Formula; Space group; Method; Result
ZrNb3Mn8; No. 8; r2SCAN meta-GGA; ρλ along the worst axis 36.2 ×10⁻¹⁶ Ω m²
Mg4AgIn3; No. 123; r2SCAN meta-GGA; ρλ along the worst axis 11.4 ×10⁻¹⁶ Ω m²
CrCo2Zn; No. 123; r2SCAN meta-GGA; ρλ along the worst axis 15.6 ×10⁻¹⁶ Ω m²
Ga3Sn2; R-3m; r2SCAN meta-GGA; ρλ along the worst axis 7.57 ×10⁻¹⁶ Ω m²
SrPd2Ge; No. 194; r2SCAN meta-GGA; ρλ along the worst axis 59.1 ×10⁻¹⁶ Ω m²
ScTi2Pd2In3; No. 38; r2SCAN meta-GGA; ρλ along the worst axis 29.1 ×10⁻¹⁶ Ω m²
HoPt2Si2; No. 129; r2SCAN meta-GGA; ρλ along the worst axis 19.4 ×10⁻¹⁶ Ω m²
Cr3CAs; No. 63; r2SCAN meta-GGA; "ρλ along the worst axis 68.7 ×10⁻¹⁶ Ω m²; charge-current spin polarization P_j 93 %"